Simulation summary

We ran r²SCAN-D4/SMD//B3LYP-D4 on the aqueous reaction HOCl + SiH2(OH)(AsH2) → HCl + SiH2(OH)(OAsH2) (undissociated molecules at 1 mol/L in pure water, no explicit solvent) (remark: checked against only a few measurements) and found that its reaction free energy at 25 °C is -293.2 kJ mol⁻¹. When Si(NH2)3(OSiF3) + H3PO4 → Si(OH)(NH2)3 + SiF3(OP(O)(OH)2) in aqueous solution (in pure water, 1 M undissociated molecules, continuum solvation only) is calculated with LC-ωPBE-D3(BJ)/SMD//B3LYP-D4 (remark: checked against only a few measurements), the reaction free energy at 25 °C is 35.5 kJ mol⁻¹. When the aqueous-phase reaction between HCl and AlCl2(NH2)(H2O) forming NH3 and AlCl3(H2O) (in pure water, 1 M undissociated molecules, continuum solvation only) is calculated with PBE0-D3(BJ)/SMD//B3LYP-D4 (remark: checked against only a few measurements), the reaction free energy at 25 °C is 7.2 kJ mol⁻¹. We ran LC-ωPBE-D3(BJ)/SMD//B3LYP-D4 on the aqueous-phase reaction between H3PO4 and Sn(OH)(OSnOH) forming P(O)(OH)2(OSnOH) and Sn(OH)2 (in pure water, 1 M undissociated molecules, continuum solvation only) (remark: checked against only a few measurements) and found that its reaction free energy at 25 °C is -48.9 kJ mol⁻¹.